Simulation summary

formula, space group, functional, remark, result
tetragonal Hf-In-Zn compound HfInZn, P4/nmm, PET-MAD-S 1.6 (machine-learned potential), doubtful: the cell is unstable against strain in DFT, elastic stiffness coefficient c11 106.9 GPa; elastic stiffness coefficient c12 40.37 GPa; elastic stiffness coefficient c13 57.53 GPa; elastic stiffness coefficient c33 80.57 GPa; elastic stiffness coefficient c44 -35.50 GPa
rhombohedral MgPO₃, R-3, SevenNet-0 (machine-learned potential), -, elastic stiffness coefficient c11 155.7 GPa; elastic stiffness coefficient c12 194.6 GPa; elastic stiffness coefficient c13 95.90 GPa; elastic stiffness coefficient c33 227.8 GPa; elastic stiffness coefficient c44 -15.16 GPa
rhombohedral lithium potassium bismuth iodide LiK₂BiI₆, R3, PET-MAD-S 1.6 (machine-learned potential), -, elastic stiffness coefficient c11 16.52 GPa; elastic stiffness coefficient c12 10.62 GPa; elastic stiffness coefficient c13 3.52 GPa; elastic stiffness coefficient c33 8.79 GPa; elastic stiffness coefficient c44 1.86 GPa
tetragonal TaYSbO, P4/nmm, SevenNet-l3i5 (machine-learned potential), -, elastic stiffness coefficient c11 141.4 GPa; elastic stiffness coefficient c12 143.8 GPa; elastic stiffness coefficient c13 84.02 GPa; elastic stiffness coefficient c33 77.98 GPa; elastic stiffness coefficient c44 48.85 GPa
rhombohedral La-Ru-Li compound La₂RuLi₃, R-3m, DFT-PBEsol, doubtful: the cell is unstable against strain in DFT, elastic stiffness coefficient c11 60.83 GPa; elastic stiffness coefficient c12 73.21 GPa; elastic stiffness coefficient c13 22.71 GPa; elastic stiffness coefficient c33 67.70 GPa; elastic stiffness coefficient c44 22.10 GPa
tetragonal rubidium indium bromide Rb₂InBr₅, P4/mmm, PBEsol+D3(BJ), -, elastic stiffness coefficient c11 34.47 GPa; elastic stiffness coefficient c12 3.40 GPa; elastic stiffness coefficient c13 5.00 GPa; elastic stiffness coefficient c33 50.75 GPa; elastic stiffness coefficient c44 -0.04 GPa; ω_max(Γ) of the simulation cell 206.8 1/cm
tetragonal sodium calcium aluminum sulfide NaCa₂AlS₄, I-42m, MACE-MPA-0 (machine-learned potential), doubtful: the cell is unstable against strain in DFT, elastic stiffness coefficient c11 76.00 GPa; elastic stiffness coefficient c12 22.51 GPa; elastic stiffness coefficient c13 25.41 GPa; elastic stiffness coefficient c33 18.61 GPa; elastic stiffness coefficient c44 9.72 GPa
tetragonal vanadium silver silicide VAgSi₂, P4/mmm, PET-OMAD-S (machine-learned potential), doubtful: the cell is unstable against strain in DFT, elastic stiffness coefficient c11 254.5 GPa; elastic stiffness coefficient c12 78.56 GPa; elastic stiffness coefficient c13 83.52 GPa; elastic stiffness coefficient c33 199.2 GPa; elastic stiffness coefficient c44 -73.28 GPa